First-principles data

| compound | symmetry | method | surface energy σ [J m-2] |
|---|---|---|---|
| (211) Ta₅Ge₃ surface | I4/mcm | r2SCAN meta-GGA | 2.09 |
| (113) (N₂O)(SO₂F₂)₂ surface | P1 | r²SCAN+rVV10 | 0.12 |
| (10-10) Zn₂Mo₃O₈ surface | P6₃mc | r2SCAN meta-GGA | 2.09 |
| (112) orthorhombic CaTiO₃ surface | Pnma | r2SCAN meta-GGA | 1.17 |